First-principles data

orthorhombic V3SrO9 (C222_1); r2SCAN; V 3d orbital occupancy per atom 2.9; centroid of the occupied V 3d PDOS (E_VBM = 0) -2.95 eV; O 2p orbital occupancy per atom 4.7; centroid of the occupied O 2p PDOS (E_VBM = 0) -1.93 eV
tetragonal Co3Ti2Y (P4/mmm); r2SCAN; Y 4d orbital occupancy per atom 2.4; DOS-weighted average of E − EF over occupied Y 4d states -2.09 eV; Ti 3d orbital occupancy per atom 2.9; DOS-weighted average of E − EF over occupied Ti 3d states -2.22 eV; Co 3d orbital occupancy per atom 7.8; DOS-weighted average of E − EF over occupied Co 3d states -2.30 eV
orthorhombic HgCaCs2Sb2 (Ibam); r2SCAN+rVV10; Cs 5p orbital occupancy per atom 6.0; centroid of the occupied Cs 5p PDOS (E_VBM = 0) -9.41 eV; Hg 5d orbital occupancy per atom 10; centroid of the occupied Hg 5d PDOS (E_VBM = 0) -6.57 eV; Sb 5s orbital occupancy per atom 1.8; centroid of the occupied Sb 5s PDOS (E_VBM = 0) -8.14 eV
C10H12INO6S (P1); r2SCAN+rVV10; C 2p orbital occupancy per atom 2.8; centroid of the occupied C 2p PDOS (E_VBM = 0) -4.34 eV; H 1s orbital occupancy per atom 0.7; centroid of the occupied H 1s PDOS (E_VBM = 0) -4.89 eV; O 2p orbital occupancy per atom 4.7; centroid of the occupied O 2p PDOS (E_VBM = 0) -2.73 eV
Sc3Au4In (P4/mmm); r2SCAN; Sc 3d orbital occupancy per atom 1.9; DOS-weighted average of E − EF over occupied Sc 3d states -2.55 eV; Au 5d orbital occupancy per atom 9.6; DOS-weighted average of E − EF over occupied Au 5d states -5.15 eV; In 5s orbital occupancy per atom 1.4; DOS-weighted average of E − EF over occupied In 5s states -5.91 eV
tetragonal Au6Mn (P4/mmm); r2SCAN; Mn 3d orbital occupancy per atom 5.4; DOS-weighted average of E − EF over occupied Mn 3d states -3.62 eV; Au 5d orbital occupancy per atom 9.7; DOS-weighted average of E − EF over occupied Au 5d states -4.35 eV
trigonal Fe3VSi2 (P-3m1); r2SCAN; V 3d orbital occupancy per atom 3.9; DOS-weighted average of E − EF over occupied V 3d states -3.19 eV; Fe 3d orbital occupancy per atom 7.1; DOS-weighted average of E − EF over occupied Fe 3d states -2.50 eV; Si 3p orbital occupancy per atom 3.0; DOS-weighted average of E − EF over occupied Si 3p states -5.34 eV
Ra2CeAg5S6 (C2/m); r2SCAN; Ag 4d orbital occupancy per atom 9.8; centroid of the occupied Ag 4d PDOS (E_VBM = 0) -4.42 eV; Ce 5d orbital occupancy per atom 1.8; Ce 4f orbital occupancy per atom 1.3; centroid of the occupied Ce 4f PDOS (E_VBM = 0) -0.24 eV; S 3p orbital occupancy per atom 5.0
TiAgAl (Cmcm); r2SCAN; Ti 3d orbital occupancy per atom 3.0; DOS-weighted average of E − EF over occupied Ti 3d states -1.38 eV; Ag 4d orbital occupancy per atom 9.7; DOS-weighted average of E − EF over occupied Ag 4d states -5.71 eV; Al 3p orbital occupancy per atom 2.6; DOS-weighted average of E − EF over occupied Al 3p states -3.17 eV
Lu2GeO5 (C2/c); r2SCAN; Ge 4p orbital occupancy per atom 1.0; centroid of the occupied Ge 4p PDOS (E_VBM = 0) -4.03 eV; O 2p orbital occupancy per atom 5.0; centroid of the occupied O 2p PDOS (E_VBM = 0) -2.17 eV
orthorhombic CuErBaS3 (Cmcm); r2SCAN; Ba 5p orbital occupancy per atom 6.0; centroid of the occupied Ba 5p PDOS (E_VBM = 0) -12.87 eV; Er 5d orbital occupancy per atom 2.0; Cu 3d orbital occupancy per atom 9.7; centroid of the occupied Cu 3d PDOS (E_VBM = 0) -1.81 eV; S 3p orbital occupancy per atom 5.0
triclinic C13H13AgN4O4S (P-1); r2SCAN+rVV10; Ag 4d orbital occupancy per atom 9.9; centroid of the occupied Ag 4d PDOS (E_VBM = 0) -2.27 eV; C 2p orbital occupancy per atom 2.7; centroid of the occupied C 2p PDOS (E_VBM = 0) -5.24 eV; O 2p orbital occupancy per atom 4.5; centroid of the occupied O 2p PDOS (E_VBM = 0) -3.94 eV
orthorhombic Cu2Ca2Ge3 (Cmcm); r2SCAN; Cu 3d orbital occupancy per atom 9.8; DOS-weighted average of E − EF over occupied Cu 3d states -3.03 eV; Ge 4s orbital occupancy per atom 1.5; DOS-weighted average of E − EF over occupied Ge 4s states -8.63 eV; Ge 4p orbital occupancy per atom 3.5; DOS-weighted average of E − EF over occupied Ge 4p states -2.71 eV
tetragonal YLaAs (I4/mmm); r2SCAN+rVV10; La 5d orbital occupancy per atom 2.5; DOS-weighted average of E − EF over occupied La 5d states -1.85 eV; La 4f orbital occupancy per atom 0.2; DOS-weighted average of E − EF over occupied La 4f states -1.25 eV; Y 4d orbital occupancy per atom 2.0; As 4s orbital occupancy per atom 1.5
trigonal Al3Zn4Ag2 (P3m1); r2SCAN; Ag 4d orbital occupancy per atom 9.8; DOS-weighted average of E − EF over occupied Ag 4d states -5.59 eV; Zn 3d orbital occupancy per atom 10; DOS-weighted average of E − EF over occupied Zn 3d states -7.91 eV; Al 3p orbital occupancy per atom 2.6; DOS-weighted average of E − EF over occupied Al 3p states -4.49 eV
monoclinic Sn2Ni2Ba2N (C2/m); r2SCAN; Sn 5p orbital occupancy per atom 3.2; DOS-weighted average of E − EF over occupied Sn 5p states -2.32 eV; N 2p orbital occupancy per atom 4.4; DOS-weighted average of E − EF over occupied N 2p states -4.23 eV